| Formula | System | Functional | Remark | Segregation energy at the most stable site, relative to a substitutional site in bulk WSi2 (negative = favorable segregation) [eV] |
|---|---|---|---|---|
| Cl substituting for Si at the (103)[010] symmetric tilt grain boundary in C11b WSi2 | one solute atom per 1.00 nm² | DFT (PBEsol) | not checked against measurements | -1.40 |